{"compound": "trigonal Cr5P4I4", "space_group": "P3m1", "system": "+1% equibiaxial strain in (0001)", "method": "SevenNet-l3i5 (machine-learned potential)", "energy relative to the unstrained structure [meV per atom]": 1.257, "mean in-plane stress σ∥ (positive = tensile) [GPa]": 0.837}
{"compound": "tetragonal Mg2AgSn2", "space_group": "I41/amd", "system": "+0.75% equibiaxial strain in (100)", "method": "SevenNet-l3i5 (machine-learned potential)", "energy relative to the unstrained structure [meV per atom]": 0.409, "mean in-plane stress σ∥ (positive = tensile) [GPa]": 0.364}
{"compound": "orthorhombic ordered InTe0.5S0.5", "space_group": "Fmmm", "system": "+1% equibiaxial strain in (010)", "method": "DFT-PBEsol", "energy relative to the unstrained structure [meV per atom]": 0.947, "mean in-plane stress σ∥ (positive = tensile) [GPa]": 0.535}
{"compound": "Fe3Pt3PdNi5", "space_group": "Pm", "system": "+0.5% uniaxial strain along [100]", "method": "PET-OMat-S (machine-learned potential)", "energy relative to the unstrained structure [meV per atom]": 0.211, "σ (uniaxial, tension positive) [GPa]": 1.048}
{"compound": "NaNbO3", "space_group": "R3c", "system": "+1.5% uniaxial strain along [0001]", "method": "vdW-DF2", "energy relative to the unstrained structure [meV per atom]": 1.205, "σ (uniaxial, tension positive) [GPa]": 2.017}
{"compound": "monoclinic GeSi2N4", "space_group": "Pm", "system": "-1.6% equibiaxial strain in (100)", "method": "PET-OMat-S+D3(BJ) (machine-learned potential)", "energy relative to the unstrained structure [meV per atom]": 7.365, "mean in-plane stress σ∥ (positive = tensile) [GPa]": -6.794}
{"compound": "YScInN3", "space_group": "P3m1", "system": "-1.6% biaxial strain in the (11-20) plane", "method": "MACE-MPA-0 (machine-learned potential)", "energy relative to the unstrained structure [meV per atom]": 7.109, "mean in-plane stress σ∥ (positive = tensile) [GPa]": -5.525}
{"compound": "Mo2Se3Te", "space_group": "P3m1", "system": "-1% biaxial strain in the (0001) plane", "method": "PBE+D3(BJ)", "energy relative to the unstrained structure [meV per atom]": 2.854, "mean in-plane stress σ∥ (positive = tensile) [GPa]": -2.120}
{"compound": "tetragonal TiSi3C4", "space_group": "P-4m2", "system": "uniaxially strained by +2.4% along [001], zero transverse strain", "method": "DFT-PBEsol", "energy relative to the unstrained structure [meV per atom]": 6.552, "σ (uniaxial, tension positive) [GPa]": 8.140}
{"compound": "tetragonal SrPbTi2O6", "space_group": "P4/mmm", "system": "-0.75% equibiaxial strain in (001)", "method": "DFT-r2SCAN", "energy relative to the unstrained structure [meV per atom]": 1.693, "mean in-plane stress σ∥ (positive = tensile) [GPa]": -2.873}
{"compound": "trigonal ordered Cd0.5Hg0.5Te", "space_group": "P3m1", "system": "+1% equibiaxial strain in (0001)", "method": "Stillinger-Weber (force field)", "energy relative to the unstrained structure [meV per atom]": 1.581, "mean in-plane stress σ∥ (positive = tensile) [GPa]": 0.751}
{"compound": "CdHgSSe", "space_group": "R3m", "system": "-1.5% biaxial strain in the (0001) plane", "method": "PET-OMAD-S (machine-learned potential)", "energy relative to the unstrained structure [meV per atom]": 3.343, "mean in-plane stress σ∥ (positive = tensile) [GPa]": -1.333}
{"compound": "monoclinic tetrachlorotitanium", "space_group": "P2/c", "system": "-2.4% equibiaxial strain in (001)", "method": "PBE+D3(BJ)", "energy relative to the unstrained structure [meV per atom]": 2.855, "mean in-plane stress σ∥ (positive = tensile) [GPa]": -0.495}
{"compound": "monoclinic Li2MnFeO4", "space_group": "P2", "system": "-1.5% equibiaxial strain in (001)", "method": "PET-OMat-S (machine-learned potential)", "energy relative to the unstrained structure [meV per atom]": 2.750, "mean in-plane stress σ∥ (positive = tensile) [GPa]": -3.213}
{"compound": "beta-carborundum", "system": "+1.5% equibiaxial strain in (110)", "method": "DFT-PBE", "energy relative to the unstrained structure [meV per atom]": 7.644, "mean in-plane stress σ∥ (positive = tensile) [GPa]": 7.785}
{"compound": "R8 Si", "space_group": "R-3", "system": "+1% biaxial strain in the (0001) plane", "method": "SCC-DFTB (tight binding)", "energy relative to the unstrained structure [meV per atom]": 2.317, "mean in-plane stress σ∥ (positive = tensile) [GPa]": 2.026}